Computed values

r2SCAN+rVV10 run on lone Ir adatom on the H-terminated diamond(111) surface, one H per top-layer C atom (remark: it has partly or wholly broken a bond of the surface) finished: distance to the nearest H atom (at its lowest site) = 1.55 Å, height above the clean surface's outermost atom (at its lowest site) = 0.88 Å, Bader charge (at its lowest site) = 0.15 e, magnitude of its Hirshfeld spin moment (at its lowest site) = 0.90 μB
r2SCAN+rVV10 run on a single Sn adatom on Ru(0001), with a full layer of H in fcc hollows finished: distance to the nearest H atom (at the easiest hop's saddle) = 1.94 Å, height above the clean surface's outermost atom (at the easiest hop's saddle) = 1.40 Å, Bader charge (at the easiest hop's saddle) = 0.65 e, magnitude of its Hirshfeld spin moment (at the easiest hop's saddle) = 0.00 μB